First-principles data

## RuCoPbO6 (space group P312), v_O×, 27-atom cell
r2SCAN results
mean outward shift of the defect site's first shell of neighbours: 0.168 Å
largest shift of a host atom: 0.215 Å

## CaLu2O4 (space group Fd-3m), v_O×, 28-atom cell
r2SCAN results
mean outward shift of the defect site's first shell of neighbours: 0.042 Å
largest shift of a host atom: 0.052 Å

## LaVO4 (space group I41/a), Va_La×, 48-atom cell
r2SCAN results
mean outward shift of the defect site's first shell of neighbours: 0.113 Å
largest shift of a host atom: 0.394 Å

## ordered Mg0.5Zn0.5Se (space group Cm), v_Zn× (site 3 of 3), 24-atom cell
r2SCAN results
mean outward shift of the defect site's first shell of neighbours: 0.007 Å
largest shift of a host atom: 0.203 Å

## Cd3Zn4S4Se3 (space group R3m), neutral Cd vacancy (site 3 of 3), 42-atom cell
r2SCAN results
mean outward shift of the defect site's first shell of neighbours: -0.173 Å
largest shift of a host atom: 0.183 Å

## Ag6Cu (space group I4/mmm), neutral Cu-on-Ag antisite (site 3 of 3), 35-atom cell
r2SCAN results
mean outward shift of the defect site's first shell of neighbours: -0.064 Å
largest shift of a host atom: 0.128 Å

## Si7Ge4Sn3 (space group Cm), v_Sn× (next to 3 Si and 1 Sn), 42-atom cell
r2SCAN results
mean outward shift of the defect site's first shell of neighbours: -0.480 Å
largest shift of a host atom: 0.691 Å

## ordered Mg0.125Cd0.75Zn0.125Se (space group P-42m), v_Cd× (site 1 of 3), 32-atom cell
r2SCAN results
mean outward shift of the defect site's first shell of neighbours: -0.130 Å
largest shift of a host atom: 0.138 Å

## AlPS2Se2 (space group P222), neutral S vacancy, 24-atom cell
r2SCAN+D3(BJ) results
mean outward shift of the defect site's first shell of neighbours: -0.025 Å
largest shift of a host atom: 0.423 Å

## CuIn2 (space group I41/acd), neutral Cu-on-In antisite (10-fold site), 24-atom cell
r2SCAN results
mean outward shift of the defect site's first shell of neighbours: -0.060 Å
largest shift of a host atom: 0.237 Å

## WVS2Se2 (space group P3m1), neutral vanadium-on-W antisite defect (next to 3 S and 3 Se), 36-atom cell
r2SCAN+D3(BJ) results
mean outward shift of the defect site's first shell of neighbours: -0.050 Å
largest shift of a host atom: 0.071 Å

## Pd5Au2Sb (space group C2/m), v_Sb×, 32-atom cell
r2SCAN results
mean outward shift of the defect site's first shell of neighbours: -0.025 Å
largest shift of a host atom: 0.050 Å